When an In atom (bonded to 5 O; to 6 O without the defect; 3.20 Å from the defect) at interstitial H (charge -1; as H on metal; nearest metals Zn at 1.7 Å, Zn at 1.9 Å, In at 2.5 Å, Zn at 2.6 Å and Zn at 2.7 Å) in amorphous In-Zn-O with In:Zn = 1:5 is calculated with DFT (r2SCAN) (remark: not checked against measurements; a learned potential made the glass; usually not the lowest form at this charge; without the cell's charged background, about 0.2 eV higher per unit of positive charge; with the core hole its sign may differ), the initial-state contribution to the In 1s binding energy shift from the average over In atoms in the defect-free film is 0.06 eV and the initial-state ΔBE(In 1s) vs. the same atom without the defect is 0.24 eV.
When an In atom (neighbours O at 2.03, 2.08, 2.12, 2.12 and 2.25 Å; nearest metal Ga at 3.00 Å; 2.3 Å from the defect) at an O vacancy (charge +2; the missing O was bonded to 3 In; nearest metals In at 2.3 Å, In at 2.5 Å, In at 2.7 Å, Ga at 3.3 Å and Ga at 3.9 Å) in amorphous indium gallium zinc oxide with an atomic ratio of In:Ga:Zn = 1:2:1 is calculated with DFT (r2SCAN) (remark: not checked against measurements; a learned potential made the glass; without the cell's charged background, about 0.2 eV higher per unit of positive charge; with the core hole its sign may differ), the initial-state contribution to the In 1s binding energy shift from the average over In atoms in the defect-free film is 0.04 eV and the initial-state ΔBE(In 1s) vs. the same atom without the defect is 0.85 eV.
We ran DFT (r2SCAN) on an In atom (bonded to 5 O; to 6 O without the defect; 2.50 Å from the defect) at an O vacancy (charge 0; the missing O was bonded to 2 In and 1 Zn; nearest metals In at 1.8 Å, Zn at 2.2 Å, In at 2.5 Å, Ga at 3.3 Å and In at 3.6 Å) in InGaZnO4 (amorphous, low density, 4.75 g/cm³) (remark: not checked against measurements; a learned potential made the glass; includes a lasting rearrangement of the glass; with the core hole its sign may differ) and found that its initial-state contribution to the In 1s binding energy shift from the average over In atoms in the defect-free film is 0.54 eV and its initial-state ΔBE(In 1s) vs. the same atom without the defect is 0.74 eV.
We ran DFT (r2SCAN) on an In atom (bonded to 6 O; 3.85 Å from the defect) at an O vacancy holding one H (charge -1; as H on metal; the missing O was bonded to 4 In; nearest metals Ga at 1.6 Å, In at 2.2 Å, In at 2.3 Å, In at 2.6 Å and In at 3.7 Å) in amorphous In-Ga oxide (In:Ga = 3:1) (remark: not checked against measurements; a learned potential made the glass; it may ionize in a larger cell; metals trap two of the electrons, and in HSE06 such forms are almost never as stable as charge +1; without the cell's charged background, about 0.2 eV higher per unit of positive charge; with the core hole its sign may differ) and found that its initial-state contribution to the In 1s binding energy shift from the average over In atoms in the defect-free film is 0.18 eV and its initial-state ΔBE(In 1s) vs. the same atom without the defect is 0.08 eV.
When an In atom (neighbours O at 2.08, 2.14, 2.20, 2.30 and 2.57 Å; H at 1.77 Å; nearest metal Ga at 3.05 Å; 1.77 Å from the defect) at an O vacancy holding one H (charge -1; as H on metal; the missing O was bonded to 4 In; nearest metals In at 2.0 Å, In at 2.1 Å, In at 2.2 Å, In at 2.8 Å and Ga at 3.3 Å) in amorphous In-Ga oxide (In:Ga = 1:2) is calculated with DFT (r2SCAN) (remark: not checked against measurements; a learned potential made the glass; metals trap two of the electrons, and in HSE06 such forms are almost never as stable as charge +1; without the cell's charged background, about 0.2 eV higher per unit of positive charge; with the core hole its sign may differ), the initial-state contribution to the In 1s binding energy shift from the average over In atoms in the defect-free film is -0.14 eV and the initial-state ΔBE(In 1s) vs. the same atom without the defect is -0.45 eV.
When an In atom (neighbours O at 2.04, 2.10, 2.17, 2.29 and 2.34 Å; nearest metal Zn at 3.05 Å; 2.49 Å from the defect) at interstitial H (charge +1; as a hydroxyl; nearest metals In at 2.5 Å, In at 2.6 Å, In at 2.7 Å, In at 2.7 Å and In at 3.0 Å) in amorphous indium gallium zinc oxide with an atomic ratio of In:Ga:Zn = 5:1:3 is calculated with DFT (r2SCAN) (remark: not checked against measurements; a learned potential made the glass; without the cell's charged background, about 0.2 eV higher per unit of positive charge; with the core hole its sign may differ), the initial-state contribution to the In 1s binding energy shift from the average over In atoms in the defect-free film is 0.89 eV and the initial-state ΔBE(In 1s) vs. the same atom without the defect is 0.46 eV.
When an In atom (bonded to 5 O; to 6 O without the defect; 2.31 Å from the defect) at an O vacancy (charge +2; the missing O was bonded to 2 In and 1 Zn; nearest metals In at 2.3 Å, Zn at 2.3 Å, In at 2.7 Å, Zn at 2.8 Å and Zn at 2.9 Å) in amorphous In-Zn-O with In:Zn = 1:3 is calculated with DFT (r2SCAN) (remark: not checked against measurements; a learned potential made the glass; without the cell's charged background, about 0.2 eV higher per unit of positive charge; with the core hole its sign may differ), the initial-state contribution to the In 1s binding energy shift from the average over In atoms in the defect-free film is 0.42 eV and the initial-state ΔBE(In 1s) vs. the same atom without the defect is 0.57 eV.
We ran DFT (r2SCAN) on an In atom (neighbours O at 2.05, 2.13, 2.19 and 2.20 Å; H at 1.88 Å; nearest metal In at 3.32 Å; 1.88 Å from the defect) at an O vacancy holding one H (charge +1; as H on metal; the missing O was bonded to 3 In; nearest metals In at 2.2 Å, In at 2.2 Å, In at 2.3 Å, In at 3.8 Å and In at 3.8 Å) in amorphous In2O3 (remark: not checked against measurements; a learned potential made the glass; without the cell's charged background, about 0.2 eV higher per unit of positive charge; with the core hole its sign may differ) and found that its initial-state contribution to the In 1s binding energy shift from the average over In atoms in the defect-free film is 0.45 eV and its initial-state ΔBE(In 1s) vs. the same atom without the defect is 0.35 eV.